First-principles data

| formula | space group | system | functional | cell volume per atom [Å³ per atom] |
|---|---|---|---|---|
| MoWSe₃Te | P3m1, no. 156 | -2.25% uniaxial strain parallel to [112̄0] | rev-vdW-DF2 | 21.4 |
| Ca₃AsSb | Pm3̄m, no. 221 | -1.2% uniaxial strain parallel to [110] | PBE+D3(BJ) | 31.5 |
| Fe₂Mn | P3̄m1, no. 164 | -1.5% biaxial strain parallel to (101̄0) | PBE | 11.1 |
| ordered ZnS₀.₅Se₀.₅ | P4̄m2, no. 115 | - | LDA | 20.2 |
| Ni₂Pt₃Fe₅ | P4/mmm, no. 123 | +1.5% uniaxial strain parallel to [100] | PBEsol | 12.6 |
| Y2InGaS6 | P-6m2 | - | revTPSS | 23.9 |
| NiCoW₂ | Pmmm, no. 47 | +0.75% biaxial strain parallel to (001) | PBE | 13.4 |
| Mo₄WAs₃P₂ | Cm, no. 8 | -2% biaxial strain parallel to (010) | SevenNet-0 (machine-learned potential) | 15.8 |